Calculated properties

ZrRe<sub>2</sub>O<sub>8</sub>, 2D slab
functional: r2SCAN meta-GGA
DOS within ~0.2 eV of E<sub>F</sub>: 0.417 states/eV per atom

trigonal Hf<sub>3</sub>W<sub>3</sub>Al<sub>2</sub>C<sub>4</sub> (P-3m1, trigonal)
functional: PET-OMat-S (machine-learned potential)
remark: without LO-TO splitting
top zone-centre optical mode: 660 1/cm